First-principles data

With HSE06, we obtain for a (010)-oriented Ba1 N3 W1 surface (C2/m) (5.8 Å thick layer) a valence band maximum below the vacuum level of 3.03 eV. Calculations on Cs2CaH4 (I4/mmm) with GW (G0W0@HSE06) yield a computed energy band gap of 5.75 eV. With r²SCAN+rVV10, we obtain for a (110)-oriented Cr1 Zn1 Zr2 surface (P4/mmm) (6.9 Å thick layer) a DOS near EF (about ±0.2 eV) of 0.784 states/eV per atom, a DOS spin polarization near EF of -48.20 % and a max. atomic spin moment ms of 3.447 μB. Calculations on a P_As center in As1 Cu1 Ge1 S1 (R3m) (12.5% P-doped) with r2SCAN yield a unit-cell parameter a of 3.832 angstrom, a unit-cell parameter c of 18.77 angstrom, an average of the 4 shortest interatomic distances from the doping site of 2.357 angstrom and a ΔV_atom/V_atom of -0.834 %. With HSE06, we obtain for MgCd5S2Se4 (Cm) a formation enthalpy of -0.87 eV atom⁻¹. With r2SCAN, we obtain for Au1 Cu2 (P6_3/mmc) a unit-cell parameter a of 4.888 angstrom and a unit-cell parameter c of 7.792 angstrom. Experimentally, Ge1 Mg2 O4 (spinel, Fd-3m) has an optical gap of 5.1 eV (film, spectroscopic ellipsometry). With HSE06, we obtain for a (010)-oriented Ge1 Mg2 O4 surface (Pbam) (9.0 Å thick layer) a computed energy band gap of 5.07 eV. With optB86b-vdW, we obtain for a (0001)-oriented Al2 Pd3 Zn2 surface (R-3m) (6.8 Å thick layer) a DOS near EF (about ±0.2 eV) of 0.487 states/eV per atom.